Calculated properties

Formula, Space group, System, Functional, Remark, Result
rhombohedral ordered Hf0.4Zr0.6N, #166, -2.4% uniaxial strain along [1-100], PET-OMAD-S (machine-learned potential), -, "strain energy per atom 6.479 meV per atom; uniaxial stress (+ tensile, − compressive) -7.445 GPa"
Pb6S5Se, C2/m, +1.5% biaxial strain in the (001) plane, PET-OMat-S (machine-learned potential), -, strain energy per atom 3.003 meV per atom; mean in-plane stress σ∥ (positive = tensile) 1.151 GPa
monoclinic Al1 Co2 Cu1 O4, #12, +2% biaxial strain in the (001) plane, PET-OMat-S (machine-learned potential), -, strain energy per atom 8.671 meV per atom; mean in-plane stress σ∥ (positive = tensile) 6.683 GPa
rock salt LiH, -, "+1.6% uniaxial strain along [111], other dimensions held", PBEsol+D3(BJ), -, "strain energy per atom 0.617 meV per atom; uniaxial stress (+ tensile, − compressive) 1.766 GPa"
hexagonal Cr1 Mo1 N2, #194, +1.2% biaxial strain in the (0001) plane, CHGNet 0.3.0 (machine-learned potential), -, strain energy per atom 4.024 meV per atom; mean in-plane stress σ∥ (positive = tensile) 5.513 GPa
orthorhombic Ba3 Hf1 O9 Ti2, #38, -2.4% uniaxial strain along [001], DFT-PBEsol, -, "strain energy per atom 5.395 meV per atom; uniaxial stress (+ tensile, − compressive) -5.246 GPa"
orthorhombic Ag6 Ga1 Sn1, #25, "+3% biaxial strain in the (001) plane, other dimensions held", DFT-PBEsol, doubtful, strain energy per atom 20.01 meV per atom
IrPtNi2Si4, Pm, "+2.4% biaxial strain in the (100) plane, other dimensions held", MACE-MPA-0 (machine-learned potential), -, strain energy per atom 16.67 meV per atom; mean in-plane stress σ∥ (positive = tensile) 7.623 GPa